Simulation summary

| Formula | Case | Method | Remark | Result |
|---|---|---|---|---|
| amorphous form of InGaZnO4 | O atom (bonded to 1 In, 1 Ga and 1 Zn; 3.78 Å from the defect) at interstitial H (charge +1; as a hydroxyl; nearest metals Ga at 2.4 Å, Zn at 2.5 Å, In at 2.7 Å, Ga at 2.8 Å and In at 3.1 Å) | HSE06 on r²SCAN geometries | such values missed their lab check; a learned potential made the glass | ¹⁷O quadrupolar coupling constant C_Q -5.79 MHz |
| H-transfer step from adsorbed CHCHCHCH to the Ru(0001) surface, CHCHCHCH* → CHCHCHC* + H* | - | optB88-vdW//rev-vdW-DF2 | the same calculation in rev-vdW-DF2 missed its lab check | ETS − EIS, with the adsorbed reactant as initial state 0.26 eV |
| initially bare Si(100), with buckled dimers (p(2×2)), then modified (added H: 3.4 per nm²) | recoil ejection of SiH from the surface, kick along the outward normal to the group SiH as a whole, which has 3 Si-Si bonds to the surface and whose Si lies 1.39 Å below the highest atom, 1.18 nm² cell at 0 K, one trajectory after a recoil of 9.649 eV | r²SCAN molecular dynamics | - | sum of the sphere-projected local magnetic moments on the SiH at 6.85 fs 0.00 Bohr magnetons; sum of the sphere-projected local magnetic moments on the SiH at 14.2 fs 0.00 Bohr magnetons; sum of the sphere-projected local magnetic moments on the SiH at 22.88 fs 0.04 Bohr magnetons; sum of the sphere-projected local magnetic moments on the SiH at 32.7 fs 0.02 Bohr magnetons; sum of the sphere-projected local magnetic moments on the SiH at 44.52 fs 0.01 Bohr magnetons; sum of the sphere-projected local magnetic moments on the SiH at 59.79 fs 0.00 Bohr magnetons |
| beta-Si3N4 | Sb substituting for N, charge -1, spin 1/2, on the N site with 3 Si at a mean 1.74 Å, about Cs symmetry, nucleus: Si with 4 N at 1.68 to 1.75 Å, 3.1 Å from the atom with the most spin, mean of 2 alike | hybrid DFT (HSE06) | this charge is never the stable one; the isotropic part lacks core polarization | ²⁹Si A-tensor principal component of least magnitude -97.4 MHz; intermediate-magnitude principal value of the ²⁹Si hyperfine tensor -98.1 MHz; largest-magnitude principal value of the ²⁹Si hyperfine tensor -115 MHz |
| amorphous SiO2 with 4.1 OH per nm² | reaction O-H* + Hf(OtBu)4 → O-Hf(OtBu)3* + tBuOH (Hf(OtBu)4 = tetrakis(tert-butoxo)hafnium) at a full inhibitor layer of (dimethylamino)trimethylsilane (bound by SiMe3(NMe2) + H* → SiC3H9* + C2H7N; 2.8 per nm²), less one molecule per cell,, 1.45 nm² cell | optB88-vdW//r²SCAN+rVV10 | not checked against measurements; one patch of a glass that a learned potential made; the slab has a lower form | TS energy relative to separated reactants -0.72 eV; activation energy Ea referenced to the adsorbed state 0.66 eV; reaction energy from the separated reactants to the adsorbed products -1.39 eV; ΔE_rxn (separated reactants → separated products) -0.67 eV |
| MoI* + H* → Mo* + HI* on Mo(321) | - | rev-vdW-DF2 | this method missed its lab check; no saddle, and the path may rise further; the top lies below the separated reactants or products | energy of the highest point on the proposed path relative to the reactants adsorbed separately 2.08 eV |
| a-HfO2 slab with 6.7 surface OH per nm² | reaction [CH3O3S]* + Hf(NMe2)4 → NMe2* + [CH3O3S]Hf(NMe2)3* (Hf(NMe2)4 = tetrakis(dimethylamido)hafnium) at a full inhibitor layer of methanesulfonic acid (bound by MeSO3H + OH* → CH3SO3* + H2O; 4.2 per nm²), less one molecule per cell,, surface cell area 1.19 nm² | HSE06-D3(BJ)//r²SCAN+rVV10 | not checked against measurements; from a constrained structure, not a true saddle; one patch of a glass that a learned potential made; the reference layer relaxed to a lower form | TS energy relative to separated reactants -0.16 eV; activation energy Ea referenced to the adsorbed state 0.87 eV |
| clean NiSi(010) surface (indexed in Pnma with b as the shortest axis) | surface Si atom (bonded to 4 Ni and Si, and to Zn of the adsorbate; 0.1 Å above the adsorbate-free surface's top heavy atom; one of 2 alike) beside intact adsorbed ZnMe2, adsorbate coverage of 0.89 per nm² | RPBE ΔSCF on r²SCAN+rVV10 geometries | its lab check passed, but had no case like this; the thin slab distorts; the surface is metastable, as it has a lower form; at best metastable, as a reacted form is lower | EB(Si 2p3/2) (EF = 0, calibrated to one experimental line) 99.07 eV; Si 2p3/2 core-level shift with respect to the substrate line -0.60 eV |